Calculated properties

Crystal	Case	Functional	Remark	Result
Si-rich a-SiN:H with 13 at.% H (Si52N56H16 model)	reaction Si-Si + HF → Si-F + H-Si of one molecule with one Si-Si bond, at one 2.41 Å bond picked as typical, with the attacked Si bonded to 1 H, 2 N and 1 Si, and the leaving Si to 3 N and 1 Si at angles of 107°, 110° and 111° to the bond	r2SCAN+rVV10	the glass is a bond-switching model; other bonds change too	zero-point correction to the transition-state energy (relative to the free gas and the empty glass) -0.05 eV
porous OSG low-k dielectric (SiCOH) with Si:CH3 = 3:2 (represented by Si27C18O45H54)	reaction Si-O + HF → Si-F + H-O of one molecule with one Si-O bond, at one 1.63 Å bond picked for a low product, with the attacked Si bonded to 3 O and 1 C, and the leaving O to 2 Si at an angle of 138° to the bond	r2SCAN+rVV10	the glass is a bond-switching model; the highest of 2 saddles	zero-point correction to the transition-state energy (relative to the free gas and the empty glass) 0.01 eV
amorphous SiOₓ with x = 1.75 (modelled as Si40O70)	reaction Si-Si + H2O → Si-OH + H-Si of one molecule with one Si-Si bond, at one 2.32 Å bond picked for a low transition state and as typical, with the attacked Si bonded to 3 O and 1 Si, and the leaving Si to 3 O and 1 Si at angles of 103°, 111° and 119° to the bond	r2SCAN+rVV10	the glass is a bond-switching model; other bonds change too	zero-point correction to the transition-state energy (relative to the free gas and the empty glass) -0.03 eV; zero-point correction to the reaction energy (from the free gas and the empty glass) 0.10 eV
amorphous ZrSiO4	reaction Si-O + H2O → Si-OH + H-O of one molecule with one Si-O bond, at one 1.58 Å bond picked as typical, with the attacked Si bonded to 4 O, and the leaving O to 1 Si and 1 Zr at an angle of 140° to the bond	r2SCAN+rVV10	a learned potential made the glass; other bonds change too; the attacked bond doesn't fully break	zero-point correction to the transition-state energy (relative to the free gas and the empty glass) 0.01 eV; zero-point correction to the reaction energy (from the free gas and the empty glass) 0.12 eV
otherwise H-covered 4H-SiC(000-1) with bilayer steps	reaction SiH2(g) + CH3* → CH2(SiH3)* (insertion in a surface bond) at a surface Si atom at a step's edge, a neighbouring Si bears H, 2.62 nm² cell	r2SCAN+rVV10	a structure isn't fully relaxed	zero-point correction to the transition-state energy (relative to the separated reactants) 0.02 eV; zero-point correction to the adsorption energy before reaction 0.08 eV; zero-point correction to the reaction energy (from the separated reactants to the product) 0.11 eV
organosilicate glass (SiCOH) with one methyl group to three Si (modelled as Si30C10O55H30)	reaction Si-CH3 + H2 → Si-H + CH4 of one molecule with one Si-CH3 bond, at one 1.84 Å bond picked as typical, with the attacked Si bonded to 3 O and 1 C, and the leaving C to 3 H and 1 Si at angles of 111°, 111° and 111° to the bond	r2SCAN+rVV10	the glass is a bond-switching model; other bonds change too	zero-point correction to the transition-state energy (relative to the free gas and the empty glass) 0.14 eV
H-saturated Si(100)-(2×1) dimer surface, one H per dimer atom	reaction Si-H* + Ir(acac)3 → Si-Ir(acac)2* + Hacac (ligand exchange on a hydrogen-ended surface), 1.18 nm² cell	r2SCAN+rVV10	a structure isn't fully relaxed; crowded by its periodic images	zero-point correction to the transition-state energy (relative to the separated reactants) -0.05 eV
hydrogenated amorphous silicon-carbon alloy (a-SiC:H) with 42 at.% H (model composition Si40C44H60)	reaction Si-H + NH3 → Si-NH2 + H2 of one molecule with one Si-H bond, at one 1.5 Å bond picked for a low transition state, with the attacked Si bonded to 1 H and 3 C, and the leaving H to 1 Si	r2SCAN+rVV10	the glass is a bond-switching model; other bonds change too; rough, as the saddle's unstable mode wasn't resolved	zero-point correction to the transition-state energy (relative to the free gas and the empty glass) 0.11 eV
amorphous Si:H at 10 at.% H concentration (cell composition H12Si108)	reaction Si-Si + NH3 → Si-NH2 + H-Si of one molecule with one Si-Si bond, at one 2.48 Å bond picked for a low transition state, with the attacked Si bonded to 1 H and 3 Si, and the leaving Si to 4 Si at angles of 101°, 118° and 126° to the bond	r2SCAN+rVV10	a learned potential made the glass; some cells of the glass have a lower form; the highest of 2 saddles; rough, as the saddle's unstable mode wasn't resolved	zero-point correction to the transition-state energy (relative to the free gas and the empty glass) 0.10 eV
OH-terminated amorphous Ta2O5 (4.7 OH nm⁻²)	reaction C6H6N* + H2 → aniline + H* at a full inhibitor layer of aniline (bound by aniline + OH* → C6H6N* + H2O; 3.9 per nm²), 1.27 nm² cell	r2SCAN+rVV10	one patch of a glass that a learned potential made; the slab has a lower form	zero-point correction to the transition-state energy (relative to the separated reactants) 0.13 eV
amorphous CaMgSi2O6 network	reaction Ca-O + H2O → Ca-OH + H-O of one molecule with one Ca-O bond, at one 2.24 Å bond picked for a low transition state, with the attacked Ca bonded to 5 O, and the leaving O to 1 Si, 1 Mg and 1 Ca at angles of 99° and 107° to the bond	r2SCAN+rVV10	a learned potential made the glass; other bonds change too; the attacked bond doesn't fully break	zero-point correction to the transition-state energy (relative to the free gas and the empty glass) 0.02 eV; zero-point correction to the reaction energy (from the free gas and the empty glass) 0.11 eV
organosilicate glass (SiCOH) with one methyl group to each Si (modelled as Si22C22O33H66)	reaction Si-O + HCl → Si-Cl + H-O of one molecule with one Si-O bond, at one 1.63 Å bond picked as typical, with the attacked Si bonded to 3 O and 1 C, and the leaving O to 2 Si at an angle of 133° to the bond	r2SCAN+rVV10	the glass is a bond-switching model; rough, as the saddle's unstable mode wasn't resolved	zero-point correction to the transition-state energy (relative to the free gas and the empty glass) 0.11 eV